Computed values

Crystal; Theory; Work of interfacial separation [J m⁻²]; Minimum interfacial distance [Å]; Interfacial contact potential [eV]
P63/mmc Dy(0001) on R-3m PdCoO2(01-12); r2SCAN+rVV10; 4.29; 2.07; -1.68